At the r²SCAN+rVV10 level, perovskite CaSnO₃(100) grown on SiC(110) (F4̄3m) shows a work of separation of 3.60 J/m^2, a shortest distance across the interface of 1.66 Å and a potential step due to the interface dipole of -0.796 eV.

At the r²SCAN+rVV10 level, rhombohedral Cs₂O(101̄4) grown on cubic Si(110), lattice match 4 shows a work of separation of 0.978 J/m^2, a shortest distance across the interface of 1.59 Å and a potential step due to the interface dipole of -3.16 eV.

According to r²SCAN+rVV10, cubic SiC₂N₄(110) grown on orthorhombic Sc₂S₃(001) has a work of separation of 0.733 J/m^2, a shortest distance across the interface of 2.05 Å and a potential step due to the interface dipole of 1.05 eV.

At the r²SCAN+rVV10 level, cubic ScB₁₂(100) grown on NaTl-type LiGa(111) shows a work of separation of 1.99 J/m^2, a shortest distance across the interface of 2.00 Å and a junction contact potential of 1.90 eV.

At the r²SCAN+rVV10 level, cubic Ag₃PO₄(110) grown on cubic CoCr₂O₄(110) shows a work of separation of 1.20 J/m^2, a shortest distance across the interface of 1.88 Å and a potential step due to the interface dipole of 0.591 eV.

According to r²SCAN+rVV10, rhombohedral KLaO₂(101̄4) grown on cubic AlP(110) has a work of separation of 0.969 J/m^2, a shortest distance across the interface of 1.78 Å and a potential step due to the interface dipole of -3.21 eV.

At the r²SCAN+rVV10 level, tetragonal ZnGeAs₂(110) grown on cubic BaSnO₃(110) shows a work of separation of 1.34 J/m^2, a shortest distance across the interface of 1.86 Å and a potential step due to the interface dipole of 0.813 eV.

At the r²SCAN+rVV10 level, hexagonal WS₂(0001) grown on cubic GaAs(110) shows a work of separation of 0.253 J/m^2, a shortest distance across the interface of 3.43 Å and a potential step due to the interface dipole of 0.0599 eV.

At the r²SCAN+rVV10 level, cubic CoSi(100) grown on tetragonal BaZrN₂(001) (remark: this method failed a lab check: work of separation) shows a work of separation of 2.08 J/m^2.

At the r²SCAN+rVV10 level, K(110) on a Ti-terminated Ti₂AlC(0001) (211 MAX type) substrate shows a work of separation of 1.06 J/m^2, an effective work of adhesion min(W_sep, 2γ_metal) of 0.265 J/m^2, a Young's contact angle of 0 degrees and an equilibrium interface separation d_eq of 3.35 Å.

At the r²SCAN+rVV10 level, bcc Na(110) grown on tetragonal Mn₂Au(001), lattice match 4 shows a work of separation of 1.64 J/m^2, a shortest distance across the interface of 2.96 Å and a junction contact potential of -1.72 eV.

At the r²SCAN+rVV10 level, bcc Na(100) grown on cubic Ba₃SnO(100) shows a work of separation of 0.693 J/m^2, a shortest distance across the interface of 3.08 Å and a junction contact potential of -0.285 eV.

According to r²SCAN+rVV10, cuprite Cu₂O(110) grown on cubic LuNiSb(110) has a work of separation of 2.45 J/m^2, a shortest distance across the interface of 2.11 Å and a potential step due to the interface dipole of -0.142 eV.

At the r²SCAN+rVV10 level, hexagonal Mg(101̄0) grown on tetragonal Ta₂Ni(101), lattice match 3 shows a work of separation of 3.21 J/m^2, a shortest distance across the interface of 2.46 Å and a junction contact potential of -0.266 eV.

At the r²SCAN+rVV10 level, Pcca BiGaO3(001) on P-43m Cu3TaS4(110) shows a work of separation of 0.828 J/m^2, a shortest distance across the interface of 1.88 Å and a potential step due to the interface dipole of -0.0929 eV.

At the r²SCAN+rVV10 level, hexagonal ZnO(0001)A grown on orthorhombic Ag₂GeS₃(010) shows a work of separation of 1.30 J/m^2, a shortest distance across the interface of 1.75 Å and a potential step due to the interface dipole of -0.498 eV.

According to r²SCAN+rVV10, antiperovskite Ti₃InN(110) grown on cubic Bi₄Si₃O₁₂(110) (remark: this method failed a lab check: work of separation) has a work of separation of 3.62 J/m^2.

According to r²SCAN+rVV10, P6/mmm MgB2(10-11) on Fm-3m Co(110) has a work of separation of 3.32 J/m^2, a shortest distance across the interface of 1.93 Å and a junction contact potential of -1.00 eV.

According to r²SCAN+rVV10, rhombohedral Sb(0001) grown on hexagonal Ru(0001) has a work of separation of 2.16 J/m^2, a shortest distance across the interface of 2.57 Å and a junction contact potential of -1.10 eV.

According to r²SCAN+rVV10, I41/amd TiO2(101) on Cmcm NaAlF4(010) has a work of separation of 0.425 J/m^2, a shortest distance across the interface of 2.36 Å and a potential step due to the interface dipole of 0.146 eV.

According to r²SCAN+rVV10, orthorhombic ScGe₂(010) grown on hexagonal AlB₂(101̄2) has a work of separation of 2.26 J/m^2, a shortest distance across the interface of 2.20 Å and a junction contact potential of 1.21 eV.

According to r²SCAN+rVV10, bcc Na(110) grown on hexagonal Zn(0001) has a work of separation of 0.914 J/m^2, a shortest distance across the interface of 2.95 Å and a junction contact potential of -1.34 eV.

According to r²SCAN+rVV10, cubic ScPd₃(111) grown on fcc Al(111) has a work of separation of 3.89 J/m^2, a shortest distance across the interface of 2.53 Å and a junction contact potential of 0.395 eV.

According to r²SCAN+rVV10, bcc Nb(111) grown on monoclinic Al₂Ge₂O₇(100) (remark: this method failed a lab check: work of separation) has a work of separation of 3.07 J/m^2.

According to r²SCAN+rVV10, R-3 CaSnF6(01-12) on Pn-3m Cu2O(111) has a work of separation of 0.809 J/m^2, a shortest distance across the interface of 1.81 Å and a potential step due to the interface dipole of -0.647 eV.

According to r²SCAN+rVV10, tetragonal CoGa₃(001) grown on hexagonal CdS(101̄0) (remark: this method failed a lab check: work of separation) has a work of separation of 1.20 J/m^2.

At the r²SCAN+rVV10 level, CuZn(110) on a MoN(101̄0) (δ-MoN type) substrate shows a work of separation of 1.82 J/m^2, an effective work of adhesion min(W_sep, 2γ_metal) of 1.82 J/m^2, a Young's contact angle of 82.7 degrees and an equilibrium interface separation d_eq of 1.74 Å.

At the r²SCAN+rVV10 level, CsCl-type TbZn(111) grown on fcc Au(111) shows a work of separation of 3.23 J/m^2, a shortest distance across the interface of 2.62 Å and a junction contact potential of -2.67 eV.

According to r²SCAN+rVV10, Fm-3m CaF2(111) on I41/amd ZrSiO4(100) has a work of separation of 1.21 J/m^2, a shortest distance across the interface of 2.03 Å and a potential step due to the interface dipole of -0.800 eV.

According to r²SCAN+rVV10, cubic TiIr₃(110) grown on cubic GaAs(110) (remark: this method failed a lab check: work of separation) has a work of separation of 3.35 J/m^2.

According to r²SCAN+rVV10, hexagonal Pt₂B(0001) grown on fcc Ag(111) has a work of separation of 3.15 J/m^2, a shortest distance across the interface of 2.88 Å and a junction contact potential of 0.953 eV.

At the r²SCAN+rVV10 level, tetragonal Sn(100) grown on fcc Ni(111) shows a work of separation of 2.71 J/m^2, a shortest distance across the interface of 2.47 Å and a junction contact potential of -0.856 eV.